Relaxed structures from a DFT study of adsorbed atomic I on the (111) surface of Cu (Fm-3m); unreconstructed, with the B step (close-packed, with a triangular microfacet), on the vicinal (332) surface with terraces 11.7 Å wide, one I per 7.6 Å of step

They can include metastable forms, forms that only their symmetry keeps from distorting, and reference structures, such as a clean host or a free molecule. Many lattices were held, and may come from another functional.

A slab (81 Cu and 1 I atoms), relaxed in PBEsol with the first 39 atoms held:
82
Lattice="7.5721 0 0 0 11.8387 0 0 0 23.9" pbc="T T F"
Cu 1.262 7.534 5.503
Cu 3.786 7.534 5.503
Cu 6.31 7.534 5.503
Cu 0 9.686 5.884
Cu 2.524 9.686 5.884
Cu 5.048 9.686 5.884
Cu 1.262 0 6.264
Cu 3.786 0 6.264
Cu 6.31 0 6.264
Cu 0 2.152 6.645
Cu 2.524 2.152 6.645
Cu 5.048 2.152 6.645
Cu 1.262 4.305 7.025
Cu 3.786 4.305 7.025
Cu 6.31 4.305 7.025
Cu 0 6.457 7.406
Cu 2.524 6.457 7.406
Cu 5.048 6.457 7.406
Cu 1.262 8.61 7.786
Cu 3.786 8.61 7.786
Cu 6.31 8.61 7.786
Cu 0 10.762 8.167
Cu 2.524 10.762 8.167
Cu 5.048 10.762 8.167
Cu 1.262 1.076 8.547
Cu 3.786 1.076 8.547
Cu 6.31 1.076 8.547
Cu 0 3.229 8.928
Cu 2.524 3.229 8.928
Cu 5.048 3.229 8.928
Cu 1.262 5.381 9.308
Cu 3.786 5.381 9.308
Cu 6.31 5.381 9.308
Cu 0 7.534 9.689
Cu 2.524 7.534 9.689
Cu 5.048 7.534 9.689
Cu 1.262 9.686 10.069
Cu 3.786 9.686 10.069
Cu 6.31 9.686 10.069
Cu 0 -0.001 10.434
Cu 2.525 11.836 10.436
Cu 5.047 11.836 10.436
Cu 3.786 2.142 10.82
Cu 1.26 2.151 10.803
Cu 6.312 2.151 10.803
Cu 0 4.306 11.184
Cu 2.524 4.307 11.182
Cu 5.048 4.307 11.182
Cu 1.261 6.446 11.572
Cu 6.311 6.446 11.572
Cu 3.786 6.451 11.576
Cu 0 8.603 11.977
Cu 2.52 8.594 11.959
Cu 5.052 8.594 11.959
Cu 1.258 10.757 12.337
Cu 3.786 10.759 12.327
Cu 6.314 10.757 12.337
Cu 0 1.065 12.703
Cu 2.506 1.067 12.709
Cu 5.066 1.067 12.709
Cu 3.786 3.246 13.046
Cu 1.263 3.242 13.051
Cu 6.309 3.242 13.051
Cu 0 5.431 13.491
Cu 2.525 5.432 13.49
Cu 5.047 5.432 13.49
Cu 1.272 7.535 13.86
Cu 3.786 7.545 13.872
Cu 6.3 7.535 13.86
Cu 0 9.638 14.236
Cu 2.541 9.686 14.205
Cu 5.031 9.686 14.205
Cu 1.299 0.021 14.629
Cu 3.786 0.007 14.57
Cu 6.273 0.021 14.629
Cu 0 2.165 14.934
Cu 2.532 2.158 14.943
Cu 5.041 2.158 14.943
Cu 1.265 4.266 15.246
Cu 3.786 4.267 15.245
Cu 6.307 4.266 15.246
I 0 10.722 16.608

A slab (81 Cu and 1 I atoms), relaxed in PBEsol with the first 39 atoms held:
82
Lattice="7.5721 0 0 0 11.8387 0 0 0 23.9" pbc="T T F"
Cu 1.262 7.534 5.503
Cu 3.786 7.534 5.503
Cu 6.31 7.534 5.503
Cu 0 9.686 5.884
Cu 2.524 9.686 5.884
Cu 5.048 9.686 5.884
Cu 1.262 0 6.264
Cu 3.786 0 6.264
Cu 6.31 0 6.264
Cu 0 2.152 6.645
Cu 2.524 2.152 6.645
Cu 5.048 2.152 6.645
Cu 1.262 4.305 7.025
Cu 3.786 4.305 7.025
Cu 6.31 4.305 7.025
Cu 0 6.457 7.406
Cu 2.524 6.457 7.406
Cu 5.048 6.457 7.406
Cu 1.262 8.61 7.786
Cu 3.786 8.61 7.786
Cu 6.31 8.61 7.786
Cu 0 10.762 8.167
Cu 2.524 10.762 8.167
Cu 5.048 10.762 8.167
Cu 1.262 1.076 8.547
Cu 3.786 1.076 8.547
Cu 6.31 1.076 8.547
Cu 0 3.229 8.928
Cu 2.524 3.229 8.928
Cu 5.048 3.229 8.928
Cu 1.262 5.381 9.308
Cu 3.786 5.381 9.308
Cu 6.31 5.381 9.308
Cu 0 7.534 9.689
Cu 2.524 7.534 9.689
Cu 5.048 7.534 9.689
Cu 1.262 9.686 10.069
Cu 3.786 9.686 10.069
Cu 6.31 9.686 10.069
Cu 0 11.835 10.431
Cu 2.523 11.837 10.434
Cu 5.049 11.837 10.434
Cu 1.262 2.152 10.812
Cu 3.786 2.153 10.812
Cu 6.31 2.152 10.812
Cu 0 4.302 11.181
Cu 2.523 4.308 11.181
Cu 5.049 4.308 11.181
Cu 1.263 6.46 11.579
Cu 3.786 6.455 11.568
Cu 6.309 6.46 11.579
Cu 0 8.591 11.975
Cu 2.513 8.589 11.97
Cu 5.059 8.589 11.97
Cu 1.264 10.755 12.325
Cu 3.786 10.752 12.317
Cu 6.308 10.755 12.325
Cu 0 1.071 12.691
Cu 2.524 1.069 12.693
Cu 5.048 1.069 12.693
Cu 1.264 3.245 13.073
Cu 3.786 3.231 13.052
Cu 6.308 3.245 13.073
Cu 0 5.409 13.421
Cu 2.537 5.427 13.468
Cu 5.035 5.427 13.468
Cu 1.269 7.563 13.916
Cu 3.786 7.56 13.863
Cu 6.304 7.563 13.916
Cu 0 9.723 14.216
Cu 2.528 9.713 14.214
Cu 5.045 9.713 14.214
Cu 1.264 0.005 14.586
Cu 3.786 0.016 14.58
Cu 6.309 0.005 14.586
Cu 0 2.134 14.94
Cu 2.512 2.144 14.949
Cu 5.06 2.144 14.949
Cu 3.786 4.243 15.23
Cu 1.275 4.279 15.29
Cu 6.297 4.279 15.29
I 0 6.416 16.229

A slab (81 Cu and 1 I atoms), relaxed in PBEsol with the first 39 atoms held:
82
Lattice="7.5721 0 0 0 11.8387 0 0 0 23.9" pbc="T T F"
Cu 1.262 7.534 5.503
Cu 3.786 7.534 5.503
Cu 6.31 7.534 5.503
Cu 0 9.686 5.884
Cu 2.524 9.686 5.884
Cu 5.048 9.686 5.884
Cu 1.262 0 6.264
Cu 3.786 0 6.264
Cu 6.31 0 6.264
Cu 0 2.152 6.645
Cu 2.524 2.152 6.645
Cu 5.048 2.152 6.645
Cu 1.262 4.305 7.025
Cu 3.786 4.305 7.025
Cu 6.31 4.305 7.025
Cu 0 6.457 7.406
Cu 2.524 6.457 7.406
Cu 5.048 6.457 7.406
Cu 1.262 8.61 7.786
Cu 3.786 8.61 7.786
Cu 6.31 8.61 7.786
Cu 0 10.762 8.167
Cu 2.524 10.762 8.167
Cu 5.048 10.762 8.167
Cu 1.262 1.076 8.547
Cu 3.786 1.076 8.547
Cu 6.31 1.076 8.547
Cu 0 3.229 8.928
Cu 2.524 3.229 8.928
Cu 5.048 3.229 8.928
Cu 1.262 5.381 9.308
Cu 3.786 5.381 9.308
Cu 6.31 5.381 9.308
Cu 0 7.534 9.689
Cu 2.524 7.534 9.689
Cu 5.048 7.534 9.689
Cu 1.262 9.686 10.069
Cu 3.786 9.686 10.069
Cu 6.31 9.686 10.069
Cu 0.002 0.005 10.445
Cu 2.522 0.005 10.445
Cu 5.048 -0.001 10.435
Cu 1.262 2.156 10.819
Cu 3.785 2.154 10.809
Cu 6.311 2.154 10.809
Cu 0.003 4.308 11.185
Cu 2.521 4.308 11.185
Cu 5.048 4.302 11.192
Cu 1.262 6.448 11.575
Cu 3.785 6.443 11.581
Cu 6.311 6.443 11.581
Cu 0.002 8.586 11.959
Cu 2.522 8.586 11.959
Cu 5.048 8.586 11.958
Cu 3.785 10.748 12.32
Cu 6.311 10.748 12.32
Cu 1.262 10.752 12.323
Cu 0.003 1.087 12.724
Cu 2.521 1.087 12.724
Cu 5.048 1.067 12.687
Cu 1.262 3.249 13.086
Cu 3.772 3.234 13.062
Cu 6.324 3.234 13.062
Cu 0.005 5.429 13.502
Cu 2.519 5.429 13.502
Cu 5.048 5.434 13.499
Cu 1.262 7.547 13.881
Cu 3.785 7.548 13.872
Cu 6.311 7.548 13.872
Cu 0 9.681 14.217
Cu 2.524 9.681 14.217
Cu 5.048 9.682 14.213
Cu 1.262 11.8 14.572
Cu 3.791 11.809 14.572
Cu 6.305 11.809 14.572
Cu 5.048 2.106 14.927
Cu 2.546 2.097 15.004
Cu 7.55 2.097 15.004
Cu 3.805 4.246 15.241
Cu 6.291 4.246 15.241
Cu 1.262 4.326 15.292
I 1.262 2.694 17.275

A slab (81 Cu and 1 I atoms), relaxed in PBEsol with the first 39 atoms held:
82
Lattice="7.5721 0 0 0 11.8387 0 0 0 23.9" pbc="T T F"
Cu 1.262 7.534 5.503
Cu 3.786 7.534 5.503
Cu 6.31 7.534 5.503
Cu 0 9.686 5.884
Cu 2.524 9.686 5.884
Cu 5.048 9.686 5.884
Cu 1.262 0 6.264
Cu 3.786 0 6.264
Cu 6.31 0 6.264
Cu 0 2.152 6.645
Cu 2.524 2.152 6.645
Cu 5.048 2.152 6.645
Cu 1.262 4.305 7.025
Cu 3.786 4.305 7.025
Cu 6.31 4.305 7.025
Cu 0 6.457 7.406
Cu 2.524 6.457 7.406
Cu 5.048 6.457 7.406
Cu 1.262 8.61 7.786
Cu 3.786 8.61 7.786
Cu 6.31 8.61 7.786
Cu 0 10.762 8.167
Cu 2.524 10.762 8.167
Cu 5.048 10.762 8.167
Cu 1.262 1.076 8.547
Cu 3.786 1.076 8.547
Cu 6.31 1.076 8.547
Cu 0 3.229 8.928
Cu 2.524 3.229 8.928
Cu 5.048 3.229 8.928
Cu 1.262 5.381 9.308
Cu 3.786 5.381 9.308
Cu 6.31 5.381 9.308
Cu 0 7.534 9.689
Cu 2.524 7.534 9.689
Cu 5.048 7.534 9.689
Cu 1.262 9.686 10.069
Cu 3.786 9.686 10.069
Cu 6.31 9.686 10.069
Cu 5.048 0 10.434
Cu 0 11.837 10.433
Cu 2.524 11.837 10.433
Cu 1.262 2.157 10.814
Cu 3.785 2.157 10.811
Cu 6.311 2.157 10.811
Cu 0.002 4.31 11.184
Cu 2.522 4.31 11.184
Cu 5.048 4.311 11.182
Cu 1.262 6.46 11.589
Cu 3.785 6.457 11.579
Cu 6.311 6.457 11.579
Cu 0.008 8.59 11.974
Cu 2.516 8.59 11.974
Cu 5.048 8.601 11.957
Cu 1.262 10.752 12.326
Cu 3.788 10.758 12.321
Cu 6.308 10.758 12.321
Cu 0.001 1.07 12.688
Cu 2.523 1.07 12.688
Cu 5.048 1.079 12.695
Cu 3.784 3.243 13.061
Cu 6.313 3.243 13.061
Cu 1.262 3.252 13.079
Cu 2.539 5.422 13.464
Cu 5.048 5.439 13.493
Cu 7.557 5.422 13.464
Cu 1.262 7.575 13.931
Cu 3.8 7.569 13.866
Cu 6.297 7.569 13.866
Cu 2.531 9.724 14.215
Cu 5.048 9.713 14.215
Cu 7.565 9.724 14.215
Cu 1.262 0.006 14.584
Cu 3.787 0.009 14.582
Cu 6.309 0.009 14.582
Cu 0.003 2.133 14.94
Cu 2.521 2.133 14.94
Cu 5.048 2.13 14.954
Cu 3.795 4.246 15.249
Cu 6.301 4.246 15.249
Cu 1.262 4.248 15.308
I 1.262 6.557 16.34

A slab (81 Cu and 1 I atoms), relaxed in PBEsol with the first 39 atoms held:
82
Lattice="7.5721 0 0 0 11.8387 0 0 0 23.9" pbc="T T F"
Cu 1.262 7.534 5.503
Cu 3.786 7.534 5.503
Cu 6.31 7.534 5.503
Cu 0 9.686 5.884
Cu 2.524 9.686 5.884
Cu 5.048 9.686 5.884
Cu 1.262 0 6.264
Cu 3.786 0 6.264
Cu 6.31 0 6.264
Cu 0 2.152 6.645
Cu 2.524 2.152 6.645
Cu 5.048 2.152 6.645
Cu 1.262 4.305 7.025
Cu 3.786 4.305 7.025
Cu 6.31 4.305 7.025
Cu 0 6.457 7.406
Cu 2.524 6.457 7.406
Cu 5.048 6.457 7.406
Cu 1.262 8.61 7.786
Cu 3.786 8.61 7.786
Cu 6.31 8.61 7.786
Cu 0 10.762 8.167
Cu 2.524 10.762 8.167
Cu 5.048 10.762 8.167
Cu 1.262 1.076 8.547
Cu 3.786 1.076 8.547
Cu 6.31 1.076 8.547
Cu 0 3.229 8.928
Cu 2.524 3.229 8.928
Cu 5.048 3.229 8.928
Cu 1.262 5.381 9.308
Cu 3.786 5.381 9.308
Cu 6.31 5.381 9.308
Cu 0 7.534 9.689
Cu 2.524 7.534 9.689
Cu 5.048 7.534 9.689
Cu 1.262 9.686 10.069
Cu 3.786 9.686 10.069
Cu 6.31 9.686 10.069
Cu 0 0.008 10.45
Cu 2.521 0 10.437
Cu 5.051 0 10.437
Cu 1.261 2.158 10.815
Cu 3.786 2.154 10.811
Cu 6.311 2.158 10.815
Cu 0 4.31 11.183
Cu 2.525 4.308 11.184
Cu 5.047 4.308 11.184
Cu 1.262 6.448 11.577
Cu 3.786 6.44 11.588
Cu 6.31 6.448 11.577
Cu 0 8.588 11.959
Cu 2.523 8.588 11.958
Cu 5.049 8.588 11.958
Cu 3.786 10.75 12.322
Cu 1.26 10.751 12.322
Cu 6.312 10.751 12.322
Cu 0 1.099 12.735
Cu 2.519 1.073 12.694
Cu 5.053 1.073 12.694
Cu 3.786 3.241 13.051
Cu 1.257 3.259 13.082
Cu 6.315 3.259 13.082
Cu 0 5.428 13.501
Cu 2.513 5.429 13.511
Cu 5.059 5.429 13.511
Cu 1.261 7.551 13.874
Cu 3.786 7.551 13.869
Cu 6.311 7.551 13.874
Cu 0 9.686 14.218
Cu 2.524 9.685 14.215
Cu 5.048 9.685 14.215
Cu 1.267 11.813 14.577
Cu 3.786 11.816 14.577
Cu 6.305 11.813 14.577
Cu 2.535 2.111 14.929
Cu 5.037 2.111 14.929
Cu 0 2.09 15.005
Cu 3.786 4.231 15.234
Cu 1.304 4.286 15.305
Cu 6.268 4.286 15.305
I 0 3.453 17.359

A slab (81 Cu and 1 I atoms), relaxed in PBEsol with the first 39 atoms held:
82
Lattice="7.5721 0 0 0 11.8387 0 0 0 23.9" pbc="T T F"
Cu 1.262 7.534 5.503
Cu 3.786 7.534 5.503
Cu 6.31 7.534 5.503
Cu 0 9.686 5.884
Cu 2.524 9.686 5.884
Cu 5.048 9.686 5.884
Cu 1.262 0 6.264
Cu 3.786 0 6.264
Cu 6.31 0 6.264
Cu 0 2.152 6.645
Cu 2.524 2.152 6.645
Cu 5.048 2.152 6.645
Cu 1.262 4.305 7.025
Cu 3.786 4.305 7.025
Cu 6.31 4.305 7.025
Cu 0 6.457 7.406
Cu 2.524 6.457 7.406
Cu 5.048 6.457 7.406
Cu 1.262 8.61 7.786
Cu 3.786 8.61 7.786
Cu 6.31 8.61 7.786
Cu 0 10.762 8.167
Cu 2.524 10.762 8.167
Cu 5.048 10.762 8.167
Cu 1.262 1.076 8.547
Cu 3.786 1.076 8.547
Cu 6.31 1.076 8.547
Cu 0 3.229 8.928
Cu 2.524 3.229 8.928
Cu 5.048 3.229 8.928
Cu 1.262 5.381 9.308
Cu 3.786 5.381 9.308
Cu 6.31 5.381 9.308
Cu 0 7.534 9.689
Cu 2.524 7.534 9.689
Cu 5.048 7.534 9.689
Cu 1.262 9.686 10.069
Cu 3.786 9.686 10.069
Cu 6.31 9.686 10.069
Cu 0.003 11.835 10.434
Cu 2.521 11.835 10.434
Cu 5.048 11.828 10.441
Cu 1.262 2.149 10.806
Cu 3.785 2.145 10.81
Cu 6.311 2.145 10.81
Cu 0 4.305 11.183
Cu 2.524 4.305 11.183
Cu 5.048 4.307 11.179
Cu 1.262 6.449 11.577
Cu 3.786 6.444 11.573
Cu 6.31 6.444 11.573
Cu 0.002 8.597 11.971
Cu 2.522 8.597 11.971
Cu 5.048 8.589 11.955
Cu 1.262 10.748 12.342
Cu 3.776 10.746 12.332
Cu 6.32 10.746 12.332
Cu 0.009 1.06 12.704
Cu 2.515 1.06 12.704
Cu 5.048 1.067 12.692
Cu 3.788 3.238 13.046
Cu 6.308 3.238 13.046
Cu 1.262 3.239 13.05
Cu 2.526 5.425 13.493
Cu 5.048 5.424 13.489
Cu 7.57 5.425 13.493
Cu 1.262 7.527 13.858
Cu 3.795 7.534 13.86
Cu 6.301 7.534 13.86
Cu 2.561 9.664 14.245
Cu 5.048 9.684 14.203
Cu 7.535 9.664 14.245
Cu 1.262 0.034 14.629
Cu 3.803 0.006 14.575
Cu 6.293 0.006 14.575
Cu 2.531 2.148 14.941
Cu 5.048 2.136 14.945
Cu 7.565 2.148 14.941
Cu 1.262 4.253 15.244
Cu 3.788 4.251 15.242
Cu 6.308 4.251 15.242
I 1.262 10.029 16.491
